Calculated properties

| compound | symmetry | system | functional | E_surf [J/m2] |
|---|---|---|---|---|
| BaPdAuIn2 | P4/nmm | (101) surface, ending in Ba over PdIn | r2SCAN | 0.82 |
| Nb2O3 (niobium(III) oxide) | C2/c, No. 15 | (1 1 0) surface, terminated by O over O and Nb | r2SCAN | 1.93 |
| AlSiP3(1 0 0) slab | Pnma, No. 62 | terminated by 3 P over Al2Si2 | r2SCAN | 0.98 |
| LaRh2Ga2(1 1 2) slab | P4/nmm, No. 129 | terminated by RhGa over La2Rh2Ga2 | r2SCAN | 1.27 |
| TiRuSi(0 0 1) slab | Pnma, No. 62 | terminated by Ti over Si | r2SCAN | 2.61 |
| BiScO4(3 1 1) slab | Cmmm, No. 65 | terminated by O over O and BiSc | r2SCAN | 0.86 |
| ScB2C2(1 0 0) slab | Pbam, No. 55 | terminated by C over C, ScB and B | r2SCAN | 2.77 |
| Ca3V2O8 | C2/m | (201) surface, ending in O over 2 O | r2SCAN | 0.70 |
| Ag2CuP4O12(0 0 1) slab | C2/c, No. 15 | terminated by Ag (out of AgPO2) over O, O, P, O, PO2 (out of AgPO2), CuO2 and AgPO2 | r2SCAN | 0.33 |
| Y2Co2Cu | Immm | (011) surface, ending in half a plane of Cu over Co | r2SCAN | 1.40 |
| Ag2Cr2GeS6(1 3 -1) slab | C2/m, No. 12 | terminated by 3 S over Ag2Cr2Ge | r2SCAN | 0.37 |
| LaTaO4 | C2/c | (11-1) surface, ending in O over La | r2SCAN | 1.14 |
| HfRh4Al3(0001) slab | R-3m, No. 166 | terminated by a half-occupied layer of Hf over Rh | r2SCAN | 2.27 |
| Sn5O2(PO4)2(0 0 1) slab | P-1, No. 2 | terminated by O over O and P | r2SCAN | 0.34 |
| CaCu2O4(0 0 1) slab | Pmna, No. 53 | terminated by a half-occupied layer of O over Cu | r2SCAN | 0.86 |
| LiInNb3Cl9(0 0 1) slab | P-1, No. 2 | terminated by Cl over In and Cl | r2SCAN | 0.14 |